Simulation summary

C₁₄H₁₄Br₂N₆O (#2) was studied in r2SCAN+rVV10, where its number of electrons in occupied 2p states per N atom equals 3.4, its barycentre of the filled part of the N 2p band referenced to the valence band edge Ev equals -4.55 eV, its number of electrons in occupied 4p states per Br atom equals 5.0 and its barycentre of the filled part of the Br 4p band referenced to the valence band edge Ev equals -2.36 eV.
Within r2SCAN+rVV10, C₈H₅NO₅ (#14) is found to have an energy separation between the two highest valence bands of 0.00 eV.
Within r2SCAN shifted to the HSE06 gap+SOC, BiOAt (P4/nmm) is found to have an ordinary-ray index of refraction at a wavelength of 589 nm of 3.50 and an index of refraction for c-polarized light (589 nm) of 3.47.
Within r2SCAN, Y₆SbP₃Se₂ (#12) is found to have an Y 4d partial density of states at the Fermi level per eV per Y atom of 0.50, a Sb 5s partial density of states at the Fermi level per eV per Sb atom of 0.002, a Sb 5p partial density of states at the Fermi level per eV per Sb atom of 0.12, a P 3p partial density of states at the Fermi level per eV per P atom of 0.066 and a Se 4p partial density of states at the Fermi level per eV per Se atom of 0.074.
Within r2SCAN, Au2CuSi (Imm2) is found to have an absorptive part of the interband relative permittivity at 3 eV of 12 and an absorptive part of the interband relative permittivity at 5 eV of 5.8.
Within r2SCAN, Sc₄PtIn₃ (#123) is found to have a net magnetization of 0.00 μ_B/atom.
ScCrAl5 (P4/mmm) was studied in r2SCAN, where its absorptive part of the interband relative permittivity at 3 eV equals 14 and its absorptive part of the interband relative permittivity at 5 eV equals 9.8.
Ag6MgBr8 (Fm-3m) was studied in r2SCAN+SOC, where its spin splitting of the valence band equals 0.00 meV, its valence-band spin-splitting constant equals 0.00 eV Å, its spin splitting ΔCB equals 0.00 meV and its linear spin-splitting coefficient of the conduction band equals 0.00 eV Å.
Ca₂BiAt (#166) was studied in HSE06, where its theoretical band gap equals 1.29 eV.
Within r2SCAN, LaNiCuGa₂ (#129) is found to have an EFG tensor eigenvalue Vzz for La of 6.63 ×10²¹ V/m², an EFG asymmetry parameter η at the La site of 0.00, a magnitude of e²qQ/h at the La site of 33.0 MHz, a frequency of the uppermost La NQR line of 7.08 MHz, an EFG tensor eigenvalue Vzz for Ni of -0.93 ×10²¹ V/m² and an EFG asymmetry parameter η at the Ni site of 0.00.
Within r2SCAN+rVV10, the 237Np Mössbauer spectrum of Np(HPO3)2 (C2/m) is found to have an isomeric shift of Np referred to NpAl₂ of -7 mm/s.
KLaPuCl6 (P-31c) was studied in r2SCAN+U, where its net magnetization equals 0.67 μ_B/atom.